According to PBEsol, the (001) facet of B1 scandium nitride (20.1-Å-thick slab) has a density of states N(E) averaged over approximately E_F ± 0.2 eV of 0.020 states/eV per atom.

Experimentally, SiO2 (phase not stated) has a mean surface energy of 0.287 J/m² (surface free energy in vacuo). At the PBE+D3 level, the (001) surface of α-cristobalite SiO2 in P41212 (5.3 Å film) (remark: doubtful: it includes the strain energy of another functional's geometry) shows an E_surf of 1.96 J/m2.

According to PBEsol, the (112̄0) facet of AuCuSn₂ in P3̄m1 (4.2-Å-thick slab) has a vacuum work function of 4.53 eV.

According to PET-OMAD-S (machine-learned potential), MgZn₃Ge₄Te₁₂ in Pm has an average volume per atom of 28.0 A^3/atom.